Crystal & System & Theory & Remark & Result \\
\hline
a-In–Ga–Zn–O with cation ratio In:Ga:Zn = 1:4:1 & O atom (bonded to 2 In and 1 Ga; 3.90 Å from the defect) at interstitial H (charge -1; as a hydroxyl; nearest metals Ga at 2.4 Å, Ga at 2.5 Å, In at 2.5 Å, Ga at 3.3 Å and Ga at 3.5 Å) & HSE06 on r2SCAN geometries & such values missed their lab check; a learned potential made the glass; the structure isn't a minimum in HSE06; metals trap two of the electrons, and in HSE06 such forms are almost never as stable as charge +1; includes a lasting rearrangement of the glass & quadrupole coupling C_Q of ¹⁷O 5.18 MHz \\
amorphous ternary oxide containing indium and zinc in a mole ratio of 2 to 1 & O atom (bonded to 3 In and 1 Zn; 3.59 Å from the defect) at an O vacancy (charge +2; the missing O was bonded to 4 In; nearest metals In at 2.4 Å, In at 2.4 Å, In at 2.7 Å, In at 2.9 Å and Zn at 3.6 Å) & HSE06 on r2SCAN geometries & such values missed their lab check; a learned potential made the glass & quadrupole coupling C_Q of ¹⁷O 1.78 MHz \\
amorphous In-Ga oxide (In:Ga = 1:5) & O atom (bonded to 3 Ga at 1.84 to 2.02 Å), defect-free, quenched sample 7 & LAK on r2SCAN geometries & such values missed their lab check; a learned potential made the glass & quadrupole coupling C_Q of ¹⁷O 4.39 MHz \\
a-In–Ga–Zn–O with cation ratio In:Ga:Zn = 2:3:1 & O atom (bonded to 1 In, 1 Ga and 1 Zn; 3.67 Å from the defect) at an O vacancy (charge +2; the missing O was bonded to 1 In and 2 Ga; nearest metals In at 1.9 Å, Ga at 2.5 Å, Ga at 2.6 Å, Ga at 3.0 Å and Ga at 3.3 Å) & r2SCAN & such values missed their lab check; a learned potential made the glass & quadrupole coupling C_Q of ¹⁷O 4.96 MHz; field-gradient asymmetry η 0.32 \\
amorphous In-Ga-Zn oxide (In:Ga:Zn = 2:1:3) & O atom (bonded to 2 In, 1 Ga and 1 Zn at 1.98 to 2.22 Å), defect-free, quenched sample 3 & r2SCAN with semicore states & such values missed their lab check; a learned potential made the glass & quadrupole coupling C_Q of ¹⁷O 3.93 MHz \\
amorphous In-Ga-Zn oxide (In:Ga:Zn = 1:2:1) & O atom (bonded to 1 In, 1 Ga and 1 Zn; 3.01 Å from the defect) at interstitial H (charge +1; as a hydroxyl; nearest metals Ga at 2.4 Å, Ga at 2.5 Å, Zn at 2.9 Å, In at 3.1 Å and Ga at 3.2 Å) & LAK on r2SCAN geometries & such values missed their lab check; a learned potential made the glass & quadrupole coupling C_Q of ¹⁷O 3.62 MHz \\
amorphous ternary oxide containing indium and gallium in a mole ratio of 1 to 1 & O atom (bonded to 2 In and 1 Ga; 2.90 Å from the defect) at interstitial H (charge -1; as H on metal; nearest metals In at 1.8 Å, In at 2.1 Å, Ga at 2.7 Å, In at 3.2 Å and Ga at 3.4 Å) & r2SCAN & such values missed their lab check; a learned potential made the glass; usually not the lowest form at this charge; includes a lasting rearrangement of the glass & quadrupole coupling C_Q of ¹⁷O 4.87 MHz; field-gradient asymmetry η 0.52 \\
amorphous ternary oxide containing indium and zinc in a mole ratio of 5 to 1 & O atom (bonded to 3 In and 1 Zn; 2.65 Å from the defect) at an O vacancy with one H 2.8 Å away (charge -1; as H on metal; the missing O was bonded to 2 In and 1 Zn; the metals nearest to the vacant site are In at 1.8 Å, Zn at 1.9 Å, In at 2.5 Å, Zn at 2.7 Å and In at 3.6 Å) & LAK on r2SCAN geometries & such values missed their lab check; a learned potential made the glass; it may ionize in a larger cell; metals trap two of the electrons, and in HSE06 such forms are almost never as stable as charge +1 & quadrupole coupling C_Q of ¹⁷O 1.33 MHz \\